First-principles data

C substituting for O, with H added, near the a-HfO₂/a-InGaZn₄O₇ interface, 0.2 Å into the amorphous HfO2 from interface 1 by r2SCAN meta-GGA (remark: one site in one model; includes a wider rearrangement of the stack; its depth differs with its charge; not checked against measurements) -> H binding energy at fixed charge state q = 0 (free-atom reference, positive = bound) 2.02 eV
oxygen vacancy with an added hydrogen atom near the interface of orthorhombic Hf₀.₅Zr₀.₅O₂(100) deposited on amorphous SiO₂, 1.8 Å into the orthorhombic Hf0.5Zr0.5O2 from interface 2 by HISS (remark: one site in one model; not checked against measurements) -> H binding energy at fixed charge state q = +1 (free-atom reference, positive = bound) 3.72 eV, H binding energy at fixed charge state q = 0 (free-atom reference, positive = bound) 2.87 eV, H binding energy at fixed charge state q = -1 (free-atom reference, positive = bound) 3.00 eV, binding energy (positive if bound) relative to a free H atom (Fermi level at the CBM of orthorhombic Hf0.5Zr0.5O2) 2.28 eV
N substituting for O, with H added, near the a-SiO₂/a-InGaZnO₄ interface, 1.3 Å into the amorphous InGaZnO4 from interface 1 by HSE06 hybrid DFT (remark: one site in one model; includes a wider rearrangement of the stack; the passivant doesn't stay bonded at the defect; an unsure charge correction; not checked against measurements) -> H binding energy at fixed charge state q = +3 (free-atom reference, positive = bound) 3.53 eV
Si on Ga's site with added H near the interface of pseudomorphic Al0.25Ga0.75N on GaN(0001), 4.2 Å into the Al0.25Ga0.75N from interface 1, the Ga face, (0001), of GaN against Al0.25Ga0.75N by HISS (remark: one site in one model; not checked against measurements) -> energy cost of removing the bound H as a free atom with EF at the conduction band edge of GaN 1.50 eV
H-decorated V_O near the interface between the (001) face of monoclinic HfO₂ and amorphous SiO₂, 1.5 Å into the monoclinic HfO2 from interface 1 by r2SCAN meta-GGA (remark: one site in one model; the defect moves or rebonds away from this site; its rebonding leaves an atom further out short of a bond; not checked against measurements) -> H binding energy at fixed charge state q = 0 (free-atom reference, positive = bound) 2.13 eV
nitrogen-vacancy–hydrogen complex near the interface of HfO₂-capped GaN(0001), 1.5 Å into the GaN from interface 1, the Ga face, (0001), of GaN against HfO2 by r2SCAN meta-GGA (remark: one site in one model; the defect moves or rebonds away from this site; includes a wider rearrangement of the stack; its depth differs with its charge; not checked against measurements) -> energy cost of removing the bound H as a free atom with EF at the conduction band edge of GaN 1.09 eV
O dangling bond (backed by one Si) with added H near the interface of SiO2 on Si(001) under 1.5% biaxial compression, 5.4 Å into the amorphous SiO2 from interface 1 by r2SCAN meta-GGA (remark: one site in one model; a nearby site is lower; a lower state of another sort isn't counted; a lower structure may be missing; the same calculation in HSE06 missed its lab check) -> H binding energy with respect to the isolated atom, Fermi energy at the valence-band edge of Si (positive if binding is favourable) 4.89 eV, binding energy referenced to a single H atom in vacuum (Fermi level midway between the Si VBM and CBM, positive for exothermic binding) 4.60 eV, Eb vs. free H atom (EF = EC of Si, positive if bound) 4.31 eV
near-interface O dangling-bond defect (O bonded to two Hf) with additional H in a-HfO₂/monolayer MoS₂, 1.4 Å into the amorphous HfO2 from interface 2 by HISS (remark: one site in one model; a lower structure may be missing; not checked against measurements) -> H binding energy at fixed charge state q = 0 (free-atom reference, positive = bound) 5.39 eV, binding energy (positive if bound) relative to a free H atom, Fermi level at the VBM of monolayer MoS₂ 5.06 eV, H binding energy vs. the free atom, positive when bound, EF at the 1L-MoS₂ mid-gap 4.84 eV, energy released on binding a free H atom, Fermi level at the conduction band minimum of monolayer MoS₂ 3.77 eV
an O vacancy with added H near the interface of SiO2 on Si0.5Ge0.5(001) strained to Si, 0.3 Å into the Si0.5Ge0.5 from interface 1 by HSE06 hybrid DFT (remark: one site in one model; not checked against measurements) -> H binding energy at fixed charge state q = 0 (free-atom reference, positive = bound) 1.71 eV, binding energy of H in the p-type limit (EF at the Si₀.₅Ge₀.₅ VBM, free-atom reference, positive if bound) 2.04 eV, E_bind(H) (isolated-atom reference, exothermic positive, EF at midgap of Si₀.₅Ge₀.₅) 1.71 eV, energy cost of removing the bound H as a free atom with EF at the conduction band edge of Si₀.₅Ge₀.₅ 2.05 eV
V_O+H near the interface of the HfO₂/SiO₂/Si(001) stack (model 2), 2.6 Å into the amorphous SiO2 from interface 1, the upper (001) face of Si against SiO2 by r2SCAN meta-GGA (remark: one site in one model; not checked against measurements) -> H binding energy at fixed charge state q = +1 (free-atom reference, positive = bound) 4.19 eV, H binding energy at fixed charge state q = 0 (free-atom reference, positive = bound) 2.71 eV, H binding energy with respect to the isolated atom, Fermi energy at the valence-band edge of Si (positive if binding is favourable) 2.71 eV, binding energy referenced to a single H atom in vacuum (Fermi level midway between the Si VBM and CBM, positive for exothermic binding) 2.71 eV, Eb vs. free H atom (EF = EC of Si, positive if bound) 2.75 eV
F on N's site with added H near the interface of Al2O3 on GaN(0001), 4.7 Å into the GaN from interface 1, the Ga face, (0001), of GaN against Al2O3 by HISS (remark: one site in one model; its depth differs with its charge; not checked against measurements) -> H binding energy at fixed charge state q = +2 (free-atom reference, positive = bound) 0.05 eV, binding energy of H in the p-type limit (EF at the GaN VBM, free-atom reference, positive if bound) 3.10 eV
O vacancy with added H near the Al₂O₃/As-terminated GaAs(001) interface, 1.8 Å into the amorphous Al2O3 from interface 1, the upper As-terminated (001) face of GaAs against Al2O3 by HSE06 hybrid DFT (remark: one site in one model; its depth differs with its charge; not checked against measurements) -> H binding energy at fixed charge state q = 0 (free-atom reference, positive = bound) 1.43 eV
H-decorated V_N near the interface between SiO₂ and the polar GaN surfaces, 3.9 Å into the GaN from interface 1, the Ga face, (0001), of GaN against SiO2 by HISS (remark: one site in one model; the passivant doesn't stay bonded at the defect; not checked against measurements) -> H binding energy at fixed charge state q = +2 (free-atom reference, positive = bound) 3.44 eV, binding energy of H in the p-type limit (EF at the GaN VBM, free-atom reference, positive if bound) 2.50 eV, E_bind(H) (isolated-atom reference, exothermic positive, EF at midgap of GaN) 2.28 eV
near-interfacial V_O defect with one H atom added, a-Al₂O₃ on a-SiO₂, 2.6 Å into the amorphous Al2O3 from interface 1 by r2SCAN meta-GGA (remark: one site in one model; includes a wider rearrangement of the stack; an unsure charge correction; not checked against measurements) -> H binding energy at fixed charge state q = -1 (free-atom reference, positive = bound) 3.79 eV, binding energy Eb referenced to an isolated H atom, positive for a bound state, for the Fermi level at the conduction band minimum of amorphous Al₂O₃ 3.22 eV